{"formula": "monoclinic HfO2", "sg": "P21/c", "case": "interstitial Co, charge +1, spin 1, about Ci symmetry, nucleus: Co with 4 O at 2.00 to 2.04 Å and 2 Hf at 2.48 Å, part of the defect and with the most spin", "xc": "DD-PBE0 on HSE06 geometries", "remark": "transition-metal guests' couplings missed their lab check; the orbital term is left out, and may be large", "isotropic HFC a_iso for cobalt-59 [MHz]": -107, "⁵⁹Co dipolar hyperfine term A_dip (A_∥ = A_iso + 2A_dip) [MHz]": 45.0}
{"formula": "4H-SiC", "case": "substitutional cobalt on the silicon site (Co_Si), 4H polytype, charge -2, spin 3/2, on the hexagonal site of Si, about C3v symmetry, nucleus: Co with 4 C at 2.02 to 2.03 Å, part of the defect and with the most spin", "xc": "HSE06", "remark": "transition-metal guests' couplings missed their lab check; the orbital term is left out, and may be large", "isotropic HFC a_iso for cobalt-59 [MHz]": -83.8, "⁵⁹Co dipolar hyperfine term A_dip (A_∥ = A_iso + 2A_dip) [MHz]": -1.59}
{"formula": "hexagonal GaN", "case": "substitutional cobalt on the gallium site (Co_Ga), charge 0, spin 2, about Cs symmetry, nucleus: Co with 4 N at 1.94 to 1.96 Å, part of the defect and with the most spin", "xc": "r2SCAN on HSE06 geometries", "remark": "transition-metal guests' couplings missed their lab check; the orbital term is left out, and may be large; in a test radical the isotropic part was over 25% off the all-electron value", "isotropic HFC a_iso for cobalt-59 [MHz]": -103, "⁵⁹Co dipolar hyperfine term A_dip (A_∥ = A_iso + 2A_dip) [MHz]": 38.7}